We ran r2SCAN on Mg₂Au (No. 62) and found that its E_f is -0.52 eV atom⁻¹.

When Li₂CeBr₆ (No. 163) is calculated with r²SCAN+rVV10, the E_f is -1.75 eV atom⁻¹.

When Cs2Cu2NpSe4 (C2/m) is calculated with r²SCAN+rVV10, the E_f is -1.22 eV atom⁻¹.

We ran r²SCAN+rVV10 on C₂₄H₁₈N₁₀O₁₀ (No. 2) and found that its E_f is -0.10 eV atom⁻¹.

We ran r2SCAN on LaYMg₂Au₄ (No. 166) and found that its E_f is -0.79 eV atom⁻¹.

When CeAc₂CuS₅ (No. 36) is calculated with r2SCAN, the E_f is -2.13 eV atom⁻¹.

When Rb₂Pb₂PaS₆ (No. 12) is calculated with r²SCAN+rVV10, the E_f is -1.23 eV atom⁻¹.

When Mn₂Th₃N₆ (No. 139) is calculated with r2SCAN, the E_f is -1.48 eV atom⁻¹.

We ran r2SCAN on PbGdAgS₃ (No. 12) and found that its E_f is -1.22 eV atom⁻¹.

When IrPtIn2 (P4/mmm) is calculated with r2SCAN, the E_f is -0.32 eV atom⁻¹.

We ran r2SCAN on HfCo₆P₄ (No. 187) and found that its E_f is -0.65 eV atom⁻¹.

We ran r2SCAN on Sr3Zn3Al (C2/m) and found that its E_f is -0.23 eV atom⁻¹.

When Fe₁₄CoSi (No. 65) is calculated with r2SCAN, the E_f is -0.09 eV atom⁻¹.

We ran r²SCAN+rVV10 on C4H6N4O8 (P-1) and found that its E_f is -0.19 eV atom⁻¹.

We ran r2SCAN on Y₃RuPt₂In₂Sn (No. 38) and found that its E_f is -0.95 eV atom⁻¹.

When CaMgGe2 (Pnma) is calculated with r2SCAN, the E_f is -0.46 eV atom⁻¹.

We ran r2SCAN on Zr₂FeNiSb₂ (No. 160) and found that its E_f is -0.68 eV atom⁻¹.

We ran r2SCAN on Ca3Rh (P63/m) and found that its E_f is -0.28 eV atom⁻¹.

We ran r²SCAN+U+rVV10 on CsMn₂Br₆ (No. 12) and found that its E_f is -1.25 eV atom⁻¹.

We ran r2SCAN on Y₄Pd₃Zn (No. 25) and found that its E_f is -0.79 eV atom⁻¹.

We ran r2SCAN on Sr3Mg7Zn2 (R-3m) and found that its E_f is -0.11 eV atom⁻¹.

When La2Pt2Sb (P4/mbm) is calculated with r2SCAN, the E_f is -1.25 eV atom⁻¹.

We ran r²SCAN+rVV10 on CmOBr (No. 129) and found that its E_f is -3.09 eV atom⁻¹.

When Ba2MgAu3Al4 (P-4m2) is calculated with r2SCAN, the E_f is -0.52 eV atom⁻¹.